First-principles data

When GdAg2CrO4 in P-3m1 is calculated with r2SCAN+U, the mean Bader charge on silver atoms is 0.52 e, the mean Bader charge on gadolinium atoms is 2.06 e, the mean Bader charge on chromium atoms is 1.86 e and the mean Bader charge on oxygen atoms is -1.24 e.
We ran r2SCAN on Sc₄Ag₃In₂ in C2/m, monoclinic and found that its mean Bader charge on scandium atoms is 1.41 e, its mean Bader charge on silver atoms is -1.19 e and its mean Bader charge on indium atoms is -1.03 e.
When LiFePO₄ in Pnma, orthorhombic is calculated with r2SCAN+U, the mean Bader charge on lithium atoms is 0.92 e, the mean Bader charge on iron atoms is 1.50 e, the mean Bader charge on phosphorus atoms is 3.85 e and the mean Bader charge on oxygen atoms is -1.57 e.
When K₂Au₃ in Immm, orthorhombic is calculated with r2SCAN, the mean Bader charge on potassium atoms is 0.76 e and the mean Bader charge on gold atoms is -0.51 e.
When K₃AlBr₆ in Cmc2₁, orthorhombic is calculated with r2SCAN+rVV10, the mean Bader charge on potassium atoms is 0.85 e, the mean Bader charge on aluminum atoms is 2.36 e and the mean Bader charge on bromine atoms is -0.82 e.
We ran r2SCAN+rVV10 on C₁₃H₁₄N₂O₂ in P1̄, triclinic and found that its mean Bader charge on carbon atoms is 0.23 e, its mean Bader charge on hydrogen atoms is 0.07 e, its mean Bader charge on oxygen atoms is -1.20 e and its mean Bader charge on nitrogen atoms is -0.80 e.
We ran r2SCAN on MgIr₄Al₃ in P4/mmm, tetragonal and found that its mean Bader charge on magnesium atoms is 1.63 e, its mean Bader charge on iridium atoms is -2.10 e and its mean Bader charge on aluminum atoms is 2.25 e.
When Ag₂PdO₂ in C2/m, monoclinic is calculated with r2SCAN, the mean Bader charge on silver atoms is 0.51 e, the mean Bader charge on palladium atoms is 0.88 e and the mean Bader charge on oxygen atoms is -0.95 e.
When Ba₆AuZn₂N in P2₁/c, monoclinic is calculated with r2SCAN, the mean Bader charge on barium atoms is 1.05 e, the mean Bader charge on gold atoms is -1.29 e, the mean Bader charge on zinc atoms is -1.57 e and the mean Bader charge on nitrogen atoms is -1.87 e.
We ran r2SCAN on Sr₂CuNiN₂ in Pmmm, orthorhombic and found that its mean Bader charge on strontium atoms is 1.42 e, its mean Bader charge on copper atoms is 0.20 e, its mean Bader charge on nickel atoms is 0.07 e and its mean Bader charge on nitrogen atoms is -1.55 e.
We ran r2SCAN on Sc2ZnAl3 in Pmm2 and found that its mean Bader charge on scandium atoms is 1.38 e, its mean Bader charge on zinc atoms is -1.51 e and its mean Bader charge on aluminum atoms is -0.42 e.
When Cu₂ZnO₄ in Fd3̄m, cubic is calculated with r2SCAN, the mean Bader charge on copper atoms is 1.46 e, the mean Bader charge on zinc atoms is 1.36 e and the mean Bader charge on oxygen atoms is -1.07 e.